DFT-PBEsol run on ordered Sc0.5Al0.5N in P4/mmm, No. 123, (001)-plane biaxial strain: +0.8% (remark: without LO-TO splitting) finished: top zone-centre optical mode = 636 cm⁻¹
DFT-HSE06 run on ZrGeSb in P4/nmm, No. 129, under uniaxial strain of -1% in the [001] direction (remark: without LO-TO splitting) finished: top zone-centre optical mode = 225 cm⁻¹
PET-OMAD-S (machine-learned potential) run on HfCd in P4/nmm, No. 129 (remark: without LO-TO splitting) finished: top zone-centre optical mode = 159 cm⁻¹
MACE-MPA-0 (machine-learned potential) run on Pt2AgCu3 in P4/mmm (remark: without LO-TO splitting) finished: top zone-centre optical mode = 200 cm⁻¹
DFT-PBEsol run on SnHg2ZnTe4 in P3m1 (remark: without LO-TO splitting) finished: top zone-centre optical mode = 163 cm⁻¹
DFT-r2SCAN run on KNa2Au3P2 in R-3m, No. 166, +4.5% shear deformation between [1-100] and [0001] (remark: without LO-TO splitting) finished: top zone-centre optical mode = 358 cm⁻¹
MACE-MPA-0 (machine-learned potential) run on CdSb2 in I4_122, No. 98, +1.5% (110) biaxial strain, out-of-plane dimension fixed (remark: without LO-TO splitting) finished: top zone-centre optical mode = 151 cm⁻¹
DFT-PBEsol run on Zr5TaAu2 in P-4m2, No. 115 (remark: without LO-TO splitting) finished: top zone-centre optical mode = 259 cm⁻¹
DFT-PBEsol run on BaSrScNbO6 in Cm, No. 8 (remark: without LO-TO splitting) finished: top zone-centre optical mode = 799 cm⁻¹
DFT-r2SCAN run on MgSe in R3m (remark: without LO-TO splitting) finished: top zone-centre optical mode = 329 cm⁻¹
DFT-PBEsol run on Zr3NbSi4 in Pm (remark: without LO-TO splitting) finished: top zone-centre optical mode = 420 cm⁻¹
DFT-HSE06 run on Ca2RhPt3 in R-3m, No. 166, +2.25% shear deformation between [1-100] and [0001] (remark: without LO-TO splitting) finished: top zone-centre optical mode = 238 cm⁻¹